Simulation summary

With HISS, we obtain for CsAuF6 (R-3) a calculated E_g of 5.58 eV.

Calculations on a neutral Al-on-Si antisite in Ti3Al3Si2C4 (P-3m1) (48-atom cell) with WC (remark: doubtful: the cells may differ in a second way, such as a distortion that only some of them made, so their differences needn't come from the stated change) yield an electronic DOS in a window of about ±0.4 eV centered on the Fermi energy of 0.293 states/eV per atom.

With r²SCAN, we obtain for substitutional Sc on the Ti site (Sc_Ti) (site 2 of 2) in Ti₂WMoC₃ (P1) (sublattice concentration 1/8) a ΔE_sub of 0.58 eV.

With HSE, we obtain for NaLiBe₂As₂(112̄0) surface (P3̄m1) (9.5 Å thick layer) an ionization energy of 4.87 eV.

Calculations on substitutional As on the P site (As_P) in CrVO4-type aluminum phosphate (sublattice concentration 1/8) with r2SCAN+D3(BJ)-ATM yield a ΔE_sub of 4.18 eV.

With r²SCAN, we obtain for substitutional Rh on the Os site (Rh_Os) in CsRb₂OsO₄ (I4̄m2) (sublattice concentration 1/4) a net spin magnetic moment per cell of 4.995 μ_B and a maximum local spin moment of 1.450 μ_B.

Calculations on BaCaPt(100) surface (P4/nmm) (7.1 Å thick layer) with r2SCAN+rVV10 yield an electron work function of 2.64 eV.

With vdW-DF2, we obtain for a (110) surface slab of Hf₃SiN (about 10 Å thick, orientation given in the ordered crystal's axes, with titanium in place of the outermost hafnium) a magnetic moment per atom of 0.00 μB per atom.

With SevenNet-0 (machine-learned potential), we obtain for Mn₃Cu₄Ge₂ (P6̄2m) an atomic volume of 12.8 Å^3/atom.

Calculations on substitutional Ge on the Sn site (Ge_Sn) in strontium stannate (SrSnO₃) (Imma) (sublattice concentration 1/6) with GGA-PBEsol yield a ΔE_sub of 0.21 eV.

Calculations on Zr₂N (I4₁/amd) with BEEF-vdW (remark: doubtful: it includes the strain energy of another functional's geometry) yield an E_form of -1.20 eV/atom.

With r²SCAN, we obtain for a neutral Li vacancy in KLi6IrO6 (R-3m) (28-atom cell) an average outward displacement of the defect's nearest neighbors of 0.111 angstrom and a maximum host-atom displacement of 0.183 angstrom.